First-principles data

AlAuCuInTe4 (C2) by LC-ωPBE → calculated band gap 5.41 eV
AsHfOs (P-62m), (10-10) surface plane, slab thickness = 22.5 Å by optB88-vdW (remark: doubtful: it includes the strain energy of another functional's geometry) → surface energy 1.98 J/m2